Calculated properties

| formula | system | functional | remark | result |
|---|---|---|---|---|
| clean (110) surface of tungsten | surface W atom (bonded to 10 W, and to C of the adsorbate; 0.1 Å above the adsorbate-free surface's top heavy atom; one of 2 alike) beside the adsorbed product of the step Ni(CO)4 → Ni(CO)3* + CO*, coverage 0.88 per nm² | r2SCAN ΔSCF on r2SCAN+rVV10 geometries | its lab check passed, but had no case like this; the product may have lower forms | EB(W 4f7/2) (EF = 0, calibrated to one experimental line) 31.29 eV; binding energy offset of the tungsten 4f7/2 photoemission peak from the substrate's own peak -0.10 eV; W 4f7/2 CLS in the initial-state approximation, relative to the substrate peak -0.06 eV; final-state contribution to the W 4f7/2 core-level shift relative to the substrate peak -0.04 eV |
| O vacancy close to the o-HfO₂(100)/a-SiO₂ heterointerface | 1.8 Å into the orthorhombic HfO2 from interface 1, total charge 0, reaction: the O vacancy + H2 → 2 H on its cations | r2SCAN | one path at one site in one model; an end point may not be fully relaxed; more than one step, with one saddle converged; the path dips below its end; only H's modes are counted; not checked against measurements | zero-point energy of the transition state minus that of the reactant state, with hydrogen 0.006 eV; ZPE correction to the forward barrier (D) 0.004 eV; zero-point energy correction to the reverse barrier for hydrogen -0.040 eV; zero-point shift of the backward barrier, ²H -0.028 eV; ZPE(final state) − ZPE(initial state), H isotope 0.046 eV; zero-point energy contribution to ΔE of reaction, with deuterium 0.032 eV |
| alpha-cristobalite SiO₂ (101) surface carrying 4.9 × 10¹⁴ single silanols/cm² | band of the torsion of OH bonded to Si (mixed with the bend of OH bonded to Si; one mode per cell) at the reacting site after the step O-HfI3* + NH3 → O-HfI2(NH2)* + HI (earlier: HfI4 binds at O-H and loses I as HI), 1.6 nm² cell | r2SCAN+rVV10 | the product may have lower forms | relative weight of the specified vibration in the band 56 % |
| N at the (114)[1-10] Σ9 STGB of fcc Rh | 0.82 solute atoms per nm² | RPBE | the same calculation in r2SCAN missed its lab check | lowest segregation energy E_seg,min with respect to the most stable solute site in bulk Rh (negative if bound) -1.08 eV |